Computed values

compound; system; functional; remark; effective U of the defect [eV]
N on O's site in amorphous InGaZnO4 of low density (4.75 g/cm³); at an O site originally bonded to Ga at 1.84 Å, Ga at 2.02 Å, In at 2.25 Å, Zn at 2.35 Å; HISS; "a learned potential made the glass; not checked against measurements, and a related check on crystals missed; a single hole may be bound too weakly; one site in one model"; 0.24